Simulation summary

HSE06-D3(BJ)//r2SCAN+rVV10 predicts that MoO2Cl2 adsorbed on a full inhibitor layer of (dimethylamino)trimethylsilane (bound by SiMe3(NMe2) + H* → SiC3H9* + C2H7N; 2.5 per nm²), less one molecule per cell, on α-cristobalite SiO2(101) with 4.9 single silanols per nm² (1.63 nm² cell) (remark: not checked against measurements) has an E$_{ads}$ of the molecule (negative = bound) of -0.84 eV.